Calculated properties

RPBE//r2SCAN+rVV10 predicts that the reaction Zn* + F* + Sn(acac)2(g) → Zn(acac)* + SnF(acac)(g) at a top Zn atom (originally bonded to 4 F and 1 O) on fluorinated wurtzite ZnO(10$\bar{1}$0) with 11.9 F/nm² (lateral cell area of 1.34 nm²) (remark: not checked against measurements; the surface is metastable, as it has a lower form) has a reaction energy for uptake of the ligand of 0.23 eV.

RPBE//rev-vdW-DF2 predicts that BH_ads → B_ads + H_ads on the (111) surface of rhodium has an energy barrier for the surface reaction from the adsorbed initial state of 0.60 eV.

PBE0-D3(BJ) on r2SCAN+rVV10 geometries gives the reaction Si-N + H2 → Si-H + H-N of one molecule with one Si-N bond in amorphous SiOCN containing 11 atomic percent hydrogen (modeled as Si$_{40}$O$_{40}$N$_{18}$C$_{10}$H$_{14}$) (at one 1.75 Å Si–N bond selected for a low-energy product, attacked Si coordinated by 2 O and 2 N, leaving N by 3 Si at 125° and 126° to that bond) (remark: the same calculation in r2SCAN+rVV10 missed its lab check on reaction energies; the glass is a bond-switching model) a reaction energy relative to the gas-phase molecule and the pristine glass (negative = exothermic) of -0.31 eV.

HISS + one-dimensional multiphonon theory with HSE06 coupling predicts that Zn-site Ni in zinc-blende ZnSe in F$\bar{4}$3m (μ$_{tot}$(q = 0) = 2 μB, μ$_{tot}$(q = -1) = 1 μB) (remark: other routes probably dominate; such values missed their lab check badly, and real capture can be far faster) has a direct NMP electron capture cross section, 300 K, charge state 0 of 3.6e-24 cm².

transition-state theory on rev-vdW-DF2//r2SCAN+rVV10 gives HfCl4 adsorbed on a full inhibitor layer of 3-hexyne (bound by hexyne + H* → C6H11*; 2.7 per nm²), less one molecule per cell, on a-MoO$_3$ surface (4.1 OH nm⁻²) representing the native oxide of molybdenum (lateral cell area: 1.46 nm²) (remark: not checked against measurements; one patch of a glass that a learned potential made; with estimated vibrations) an Arrhenius activation energy for molecular desorption (250 °C) of 0.85 eV, a log10 of the molecular desorption rate constant in s⁻¹ at 150 °C of 7.6, a log10 of the molecular desorption rate constant in s⁻¹ at 250 °C of 9.6 and a log10 of the molecular desorption rate constant in s⁻¹ at 350 °C of 10.9.

RPBE//rev-vdW-DF2 predicts that SiHF$_2$(ads) on W(110) (remark: the same calculation in rev-vdW-DF2 missed its lab check) has a ΔE$_f$ (vs. HF(g), SiH$_4$(g), H$_2$(g)) of -3.39 eV.

r2SCAN gives the 12 O atoms (those within 4 Å of the defect) at an O vacancy holding one H (charge +1; as H on metal; the missing O was bonded to 3 Ga; nearest metals Ga at 1.8 Å, Ga at 2.0 Å, Ga at 2.9 Å, Ga at 3.0 Å and Ga at 3.4 Å) in amorphous Ga2O3 (remark: not checked against measurements; a learned potential made the glass; without the cell's charged background, about 0.2 eV higher per unit of positive charge) a mean initial-state chemical shift in O 1s binding energy with respect to the same sites in the defect-free host of 0.10 eV.

PBEsol on r2SCAN+rVV10 geometries gives an unsupported 6-cation-layer Hf$_{0.5}$Zr$_{0.5}$O$_2$ (010) slab cleaved from the monoclinic P21/c phase (27 Å² in-plane cell with alternate Hf and Zr layers, 2 O removed and 2 NH substituted at each of the two surfaces) (remark: not checked against measurements; sensitive to the arrangement of H) an absolute value of the vacuum-level discontinuity across the film of 0.02 eV.

r2SCAN gives Ga-site Ca in wurtzite gallium(III) nitride in P6$_3$mc (charge -1, atom: Ga with 4 N at 1.88 to 1.96 Å, 3.2 Å from the defect) a ground-state partial charge on gallium from Bader analysis of 1.61 e and a Bader charge difference Δq of Ga (defective minus pristine crystal) of 0.00 e.

r2SCAN+rVV10 predicts that tricarbonyl(1,3-cyclohexadiene)ruthenium adsorbed on a full inhibitor layer of pyridine (bound by pyridine → pyridine*; 2.5 per nm²) on clean (0001) surface of ruthenium (lateral cell area: 1.57 nm²) (remark: not checked against measurements; it binds more strongly between the inhibitors) has a non-dissociative adsorption energy (negative if bound) of -0.72 eV.

r2SCAN+rVV10 gives one Ne atom in organosilicate glass (SiCOH) with CH3/Si = 1/3 (Si$_{30}$C$_{10}$O$_{55}$H$_{30}$ model) (most stable site in a single supercell, center 2.84 Å from the nearest unperturbed host atom, shortest guest–host distance d(Ne–H) = 2.84 Å, static) (remark: the glass is a bond-switching model) a neon partial charge from Bader analysis of -0.01 e, a maximum host-atom displacement of 0.02 Å and a host strain energy of 0.00 eV.

r2SCAN predicts that the N vacancy complexed with Si-site Mg in beta-silicon nitride in P6$_3$/m (N sublattice position coordinated by 3 Si atoms, mean separation 1.74 Å, total spin magnetization 1 μB (charge state -2), 0 μB (charge state -3)) (remark: the pair isn't bound at some charges; this method missed its lab check) has a (2-/3-) level relative to the valence band maximum of 4.32 eV and a (2-/3-) level's depth below the conduction band minimum of 0.67 eV.